Simulation summary

| Crystal | Symmetry | System | Functional | Remark | Result |
|---|---|---|---|---|---|
| β-Ga2O3 | - | Ir at the Ga position, 6-coordinate Ga site, mean Ga–O bond length 2.00 Å, spin-only moments 1 μB (charge +1) and 0 μB (charge 0) | DFT (r2SCAN) | such values missed their lab check | structural relaxation energy of the q = +1 state from the atomic positions of the q = 0 state 0.72 eV; S (q = +1, from the q = 0 geometry) 12; ħω_eff, charge state q = +1, along the +1/0 configuration coordinate 49 meV; structural relaxation energy of the q = 0 state from the atomic positions of the q = +1 state 0.73 eV; S (q = 0, from the q = +1 geometry) 13; ħω_eff, charge state q = 0, along the +1/0 configuration coordinate 48 meV |
| monoclinic HfO2 | P2_1/c | Sn-C pair (Sn_Hf–C_O), 3-fold Hf-coordinated O site, mean distance 2.08 Å, total magnetic moment 0 μB for q = +2 and 1 μB for q = +1, metastable configuration for q = +2 | DFT (r2SCAN) | a lower electronic state was found; one charge is never the lowest (negative U); such values missed their lab check | structural relaxation energy of the q = +2 state from the atomic positions of the q = +1 state 1.16 eV; S (q = +2, from the q = +1 geometry) 34; ħω_eff, charge state q = +2, along the +2/+1 configuration coordinate 29 meV; structural relaxation energy of the q = +1 state from the atomic positions of the q = +2 state 1.35 eV; S (q = +1, from the q = +2 geometry) 40; ħω_eff, charge state q = +1, along the +2/+1 configuration coordinate 29 meV |
| wurtzite AlN | P63mc | Ir on Al's site, net spin 1 μB at charge -3 and 0 μB at charge -4 | HISS | an unsure charge correction; such values missed their lab check | structural relaxation energy of the q = -3 state from the atomic positions of the q = -4 state 0.87 eV; S (q = -3, from the q = -4 geometry) 26; ħω_eff, charge state q = -3, along the -3/-4 configuration coordinate 28 meV; structural relaxation energy of the q = -4 state from the atomic positions of the q = -3 state 0.80 eV; S (q = -4, from the q = -3 geometry) 23; ħω_eff, charge state q = -4, along the -3/-4 configuration coordinate 28 meV |
| 3C-SiC | - | Pt at the Si position, M_tot = 1 μ_B at q = +1, M_tot = 2 μ_B at q = 0 | HISS | the spin is unsure; such values missed their lab check | structural relaxation energy of the q = +1 state from the atomic positions of the q = 0 state 0.29 eV; S (q = +1, from the q = 0 geometry) 4.3; ħω_eff, charge state q = +1, along the +1/0 configuration coordinate 58 meV; structural relaxation energy of the q = 0 state from the atomic positions of the q = +1 state 0.33 eV; S (q = 0, from the q = +1 geometry) 4.7; ħω_eff, charge state q = 0, along the +1/0 configuration coordinate 61 meV |
| monoclinic ZrO2 | P21/c | Pt on Zr's site, net spin 1 μB at charge -3 and 0 μB at charge -4, in a metastable form at charge -3 | DFT (r2SCAN) | it has rearranged away from the named sites; one charge is never the lowest (negative U); such values missed their lab check | structural relaxation energy of the q = -3 state from the atomic positions of the q = -4 state 1.12 eV; S (q = -3, from the q = -4 geometry) 42; ħω_eff, charge state q = -3, along the -3/-4 configuration coordinate 22 meV; structural relaxation energy of the q = -4 state from the atomic positions of the q = -3 state 1.35 eV; S (q = -4, from the q = -3 geometry) 61; ħω_eff, charge state q = -4, along the -3/-4 configuration coordinate 19 meV |
| α-Al2O3 | R-3c | interstitial Mo, net spin 3 μB at charge +3 and 2 μB at charge +2 | HISS | the same atoms are lower as another defect; such values missed their lab check | structural relaxation energy of the q = +3 state from the atomic positions of the q = +2 state 1.43 eV; S (q = +3, from the q = +2 geometry) 21; ħω_eff, charge state q = +3, along the +3/+2 configuration coordinate 59 meV; structural relaxation energy of the q = +2 state from the atomic positions of the q = +3 state 1.47 eV; S (q = +2, from the q = +3 geometry) 21; ħω_eff, charge state q = +2, along the +3/+2 configuration coordinate 62 meV |
| ordered Hf0.5Zr0.5O2 | Pc | C at the O position, O site, 2 Hf + 2 Zr neighbours at a mean 2.19 Å, net moment 1 μB at charge +5 and 0 μB at charge +4 | DFT (r2SCAN) | it has rearranged away from the named sites; one charge is never the lowest (negative U); an unsure charge correction; a lower structure may be missing; such values missed their lab check | structural relaxation energy of the q = +5 state from the atomic positions of the q = +4 state 1.40 eV; S (q = +5, from the q = +4 geometry) 31; ħω_eff, charge state q = +5, along the +5/+4 configuration coordinate 40 meV; structural relaxation energy of the q = +4 state from the atomic positions of the q = +5 state 1.51 eV; S (q = +4, from the q = +5 geometry) 31; ħω_eff, charge state q = +4, along the +5/+4 configuration coordinate 45 meV |
| GaN | - | H-Sn pair (H_i–Sn_Ga), μ_tot(q = +2) = 0 μB, μ_tot(q = +1) = 1 μB, q = +2 in a metastable atomic configuration | HISS | one charge is never the lowest (negative U); the pair isn't bound at some charges; from an extrapolated curve; such values missed their lab check | structural relaxation energy of the q = +1 state from the atomic positions of the q = +2 state 1.81 eV |
| diamond (C) | - | O-Be pair (O_C–Be_C), M_tot = 1 μ_B at q = -1, M_tot = 0 μ_B at q = -2 | DD-r²SCAN | such values missed their lab check | structural relaxation energy of the q = -1 state from the atomic positions of the q = -2 state 0.27 eV; S (q = -1, from the q = -2 geometry) 3.5; ħω_eff, charge state q = -1, along the -1/-2 configuration coordinate 76 meV; structural relaxation energy of the q = -2 state from the atomic positions of the q = -1 state 0.23 eV; S (q = -2, from the q = -1 geometry) 3.2; ħω_eff, charge state q = -2, along the -1/-2 configuration coordinate 71 meV |
| α-quartz GeO2 | P3_121 | H interstitial, M_tot = 1 μ_B at q = 0, M_tot = 0 μ_B at q = -1 | DFT (r2SCAN) | one charge is never the lowest (negative U); such values missed their lab check | structural relaxation energy of the q = 0 state from the atomic positions of the q = -1 state 2.39 eV |